Simulation summary

We ran DFT (r2SCAN) on NaMnPO₅ (P-1, No. 2) (shear strain of +3% between the [001] and [010] directions) (remark: doubtful) and found that its electron effective mass m* is 2.19 m_0.

We ran DFT-PBEsol on TiScO3 (Pm-3m) and found that its D(E) averaged from about 0.2 eV below to about 0.2 eV above E_F is 0.528 states/eV per atom.

When C₃₀H₁₈ (P2₁/c, No. 14) (under 4 GPa pressure) is calculated with DFT (LDA), the hole effective mass m_h* harmonically averaged over directions is 0.892 m_0.

We ran DSH on CdNb₂O₆ (C2/m, No. 12) (-2.4% (001) biaxial strain) and found that its lowest photon energy hν with α ≥ 10 μm⁻¹ is 6.620 eV, its reflectivity R(λ = 589 nm) is 11.34 %, its refractive index at a wavelength of 589 nm is 2.015, its absorption index k at 589 nm is 0.000, its refractive index at a wavelength of 193 nm is 2.754 and its absorption index k at 193 nm is 0.039.

We ran hybrid DFT (HSE06) on HgMn₂GeO₆ (R3, No. 146) and found that its net spin moment is 0.2 Bohr magnetons per atom.

When FeCoPt₂ (Pmmm, No. 47) is calculated with EAM (force field), the volume per atom is 13 Å³/atom.

When TiPdGe (F-43m, No. 216) is calculated with hybrid DFT (HSE06), the calculated E_g (direct) is 2.011 eV.

We ran HISS on Y₂PtZn (P4/mmm, No. 123) and found that its volume per atom is 22 Å³/atom.